{"compound": "gaseous (CH3)3CC(O)CHC(OH)C(CH2)(CH3)2", "method": "ωB97M-V//ωB97X-D3(BJ)", "remark": "not checked against measurements", "adiabatic electron affinity (rearranged anion) [eV]": 2.82}
{"compound": "gaseous Zr(NCO)(OMe)2", "system": "name: (isocyanato)dimethoxozirconium", "method": "ωB97M-V//ωB97X-D3(BJ)", "remark": "not checked against measurements", "EA_ad [eV]": 0.65}